Simulation summary

Compound  Symmetry  Case  Method  E_sol(Pd_Ru) [eV]  Solution energy of Pd on the Ru site at saturation [eV]  Pd_Ru defect relaxation volume ΔV_rel [Å3]  Pd_Ru–vacancy binding energy [eV]
ruthenium diboride  Pmmn, No. 59  Pd at infinite dilution  DFT (r2SCAN)  1.55  1.97  1.9  0.74
B2 RuTi  -  Pd at infinite dilution  DFT (r2SCAN)  -0.63  0.40  1.8  0.22